DFT results

We ran hybrid DFT (HSE06) on Y in place of Ti at the interface of TiSi(101) on Si(001) (1.69×10¹⁴ per cm²) (remark: another sort of site lies lower; an idealized interface; the same calculation in r2SCAN failed its lab check) and found that its segregation energy from bulk TiSi is -0.42 eV and its ΔΦ<sub>Bn</sub> (doped − undoped) is -0.08 eV.

When SiO<sub>2</sub>/Si(001):As_Si, interface site, rough model (0.84×10¹⁴ atoms/cm²) is calculated with DFT (r2SCAN) (remark: another sort of site lies lower; a nearly equal site gives another shift; an idealized interface; this method failed its lab check), the segregation energy from bulk Si is -0.04 eV.

We ran hybrid DFT (HSE06) on lead occupying Ge or Si lattice sites at the interface of Si<sub>0.75</sub>Ge<sub>0.25</sub> on (001)-oriented silicon (1.69×10¹⁴ atoms/cm²) (remark: the alloy is an ordered stand-in) and found that its segregation energy from bulk Si is -0.03 eV, its segregation energy from bulk Si<sub>0.75</sub>Ge<sub>0.25</sub> is -0.01 eV, its energy to move the dopant from the silicon interior to the Si<sub>0.75</sub>Ge<sub>0.25</sub> interior is -0.02 eV and its change in the band discontinuities (Si<sub>0.75</sub>Ge<sub>0.25</sub> minus silicon) is 0.00 eV.

We ran DFT (r2SCAN) on nitrogen substitutional impurity on the carbon site at the interface between SiO<sub>2</sub> and 4H-SiC(0001) (0.58×10¹⁴ atoms/cm²) (remark: a nearly equal site gives another shift; an idealized interface; this method failed its lab check) and found that its energy change on moving the dopant from bulk 4H-SiC to the interface is -0.29 eV.

We ran hybrid DFT (HSE06) on CoSi<sub>2</sub>(001)/Si<sub>0.5</sub>Ge<sub>0.5</sub>(001) interface with interstitial Cl (1.62×10¹⁴ atoms/cm²) (remark: the contact is strongly strained; a lone dopant may differ; an idealized interface; the same calculation in r2SCAN failed its lab check) and found that its segregation energy from bulk Si<sub>0.5</sub>Ge<sub>0.5</sub> is -1.20 eV, its segregation energy from bulk CoSi<sub>2</sub> is -1.90 eV and its impurity energy difference (CoSi<sub>2</sub> bulk minus Si<sub>0.5</sub>Ge<sub>0.5</sub> bulk) is 0.70 eV.

When P in place of Ge or Si at the interface of Ge on Si(110) (1.59×10¹⁴ per cm²) is calculated with hybrid DFT (HSE06), the segregation energy from bulk Si is 0.03 eV, the segregation energy from bulk Ge is -0.03 eV and the partitioning energy (bulk Ge minus bulk Si) is 0.06 eV.

When (001)-oriented IrSi contact on (111)-oriented silicon, with boron substituted for silicon at the interface (1.3×10¹⁴ atoms/cm²) is calculated with DFT (r2SCAN) (remark: another sort of site lies lower; the contact is strongly strained; an idealized interface; this method failed its lab check), the segregation energy from bulk Si is -0.51 eV, the segregation energy from bulk IrSi is -1.51 eV and the energy to move the dopant from the silicon interior to the IrSi interior is 1.00 eV.

When Se in place of Si at the interface of C54-TiSi2(311) on Si(111) (1.3×10¹⁴ per cm²) is calculated with hybrid DFT (HSE06) (remark: the contact is strongly strained; an idealized interface; the same calculation in r2SCAN failed its lab check), the segregation energy from bulk Si is -2.16 eV, the impurity segregation energy at the interface with respect to bulk TiSi<sub>2</sub> (C54) is -0.62 eV and the partition energy between C54-TiSi<sub>2</sub> and Si (E in C54-TiSi<sub>2</sub> minus E in Si) is -1.54 eV.

We ran DFT (r2SCAN) on aluminum occupying Ge or Si lattice sites at the interface of Si<sub>0.75</sub>Ge<sub>0.25</sub> on (110)-oriented silicon (0.6×10¹⁴ atoms/cm²) (remark: the alloy is an ordered stand-in) and found that its segregation energy from bulk Si is -0.14 eV and its segregation energy from bulk Si<sub>0.75</sub>Ge<sub>0.25</sub> is 0.02 eV.

When Ge in place of Si at the interface of CoSi2(111) on Si(111), type A (1.95×10¹⁴ per cm²) is calculated with DFT (r2SCAN) (remark: the contact is strongly strained; an idealized interface; this method failed its lab check), the segregation energy from bulk Si is -0.01 eV, the segregation energy from bulk CoSi<sub>2</sub> is -0.65 eV and the energy to move the dopant from the silicon interior to the CoSi<sub>2</sub> interior is 0.64 eV.

When WSi<sub>2</sub>(110)/Si(001) interface with Ti substituted for W (1.12×10¹⁴ atoms/cm²) is calculated with hybrid DFT (HSE06) (remark: another sort of site lies lower; an idealized interface; the same calculation in r2SCAN failed its lab check), the segregation energy from bulk WSi<sub>2</sub> is -0.25 eV and the ΔΦ<sub>Bn</sub> (doped − undoped) is -0.04 eV.

When In replacing Ge or Si at the interface of SiO<sub>2</sub> grown on Si<sub>0.5</sub>Ge<sub>0.5</sub>(001) (0.81×10¹⁴ atoms/cm²) is calculated with DFT (r2SCAN) (remark: an idealized interface; this method failed its lab check), the segregation energy from bulk Si<sub>0.5</sub>Ge<sub>0.5</sub> is -0.16 eV.

We ran DFT (r2SCAN) on MoSi<sub>2</sub>(110)/Si(001) interface with W substituted for Mo (0.56×10¹⁴ atoms/cm²) (remark: an idealized interface; this method failed its lab check) and found that its segregation energy from bulk MoSi<sub>2</sub> is -0.03 eV and its ΔΦ<sub>Bn</sub> (doped − undoped) is 0.00 eV.

We ran DFT (r2SCAN) on Se in place of As at the interface of Ag(110) on GaAs(110) (0.73×10¹⁴ per cm²) (remark: the reference site may not be converged; an idealized interface; this method failed its lab check on Si and Ge) and found that its segregation energy from bulk GaAs is -0.78 eV.

When Al in place of Ge at the interface of GaAs on Ge(001) (0.78×10¹⁴ per cm²) is calculated with DFT (r2SCAN), the segregation energy from bulk Ge is -0.65 eV.

When As replacing Ge or Si at the interface of SiO<sub>2</sub> grown on Si<sub>0.5</sub>Ge<sub>0.5</sub>(001) (1.62×10¹⁴ atoms/cm²) is calculated with DFT (r2SCAN) (remark: an idealized interface; this method failed its lab check), the segregation energy from bulk Si<sub>0.5</sub>Ge<sub>0.5</sub> is -0.05 eV.

We ran DFT (r2SCAN) on Sc substituting for Ni at the NiSi<sub>2</sub>(001)/Si(001) interface (0.84×10¹⁴ atoms/cm²) (remark: another sort of site lies lower; an idealized interface; this method failed its lab check) and found that its segregation energy from bulk NiSi<sub>2</sub> is -2.39 eV.

We ran hybrid DFT (HSE06) on P in place of Ge at the interface of GaAs on Ge(001) (1.55×10¹⁴ per cm²) and found that its segregation energy from bulk Ge is -0.17 eV.

When (111)-oriented TiSi contact on (001)-oriented silicon, with aluminum substituted for silicon at the interface (1.12×10¹⁴ atoms/cm²) is calculated with hybrid DFT (HSE06) (remark: the reference site may not be converged; an idealized interface; the same calculation in r2SCAN failed its lab check), the segregation energy from bulk Si is -1.37 eV, the segregation energy from bulk TiSi is -1.09 eV and the energy to move the dopant from the silicon interior to the TiSi interior is -0.28 eV.

We ran DFT (r2SCAN) on (101)-oriented TiSi contact on (001)-oriented silicon, with tellurium substituted for silicon at the interface (0.84×10¹⁴ atoms/cm²) (remark: a nearly equal site gives another shift; an idealized interface; this method failed its lab check) and found that its segregation energy from bulk Si is -1.65 eV, its segregation energy from bulk TiSi is -1.56 eV and its ΔΦ<sub>Bn</sub> (doped − undoped) is -0.31 eV.

We ran DFT (r2SCAN) on (111)-oriented TiSi contact on (001)-oriented silicon, with phosphorus substituted for silicon at the interface (1.12×10¹⁴ atoms/cm²) (remark: the reference site may not be converged; an idealized interface; this method failed its lab check) and found that its segregation energy from bulk Si is -1.21 eV, its segregation energy from bulk TiSi is -0.36 eV and its energy to move the dopant from the silicon interior to the TiSi interior is -0.85 eV.

When F interstitial at the NiSi<sub>2</sub>/Si interface with NiSi<sub>2</sub>(110) ∥ Si(110) (1.59×10¹⁴ atoms/cm²) is calculated with hybrid DFT (HSE06) (remark: another sort of site lies lower; a lone dopant may differ; an idealized interface; the same calculation in r2SCAN failed its lab check), the segregation energy from bulk Si is -0.89 eV, the segregation energy from bulk NiSi<sub>2</sub> is -1.99 eV, the energy to move the dopant from the silicon interior to the NiSi<sub>2</sub> interior is 1.10 eV and the ΔΦ<sub>Bn</sub> (doped − undoped) is -0.21 eV.

When the Te-on-Sb substitutional defect at the interface of InAs on (001)-oriented GaSb (1.33×10¹⁴ atoms/cm²) is calculated with hybrid DFT (HSE06), the segregation energy from bulk GaSb is -0.16 eV.

We ran DFT (r2SCAN) on (010)-oriented ScSi contact on (001)-oriented silicon, with bismuth substituted for silicon at the interface (0.42×10¹⁴ atoms/cm²) (remark: an idealized interface; this method failed its lab check) and found that its segregation energy from bulk Si is -0.64 eV and its segregation energy from bulk ScSi is -0.20 eV.